Calculated properties

When monoclinic Ru₂O₂BrCl₃ (C2) is calculated with r²SCAN+rVV10, the cell volume per atom is 19 Å3/atom. When rhombohedral AuSn₂Bi (R3̄m) is calculated with BLYP, the cell volume per atom is 32 Å3/atom.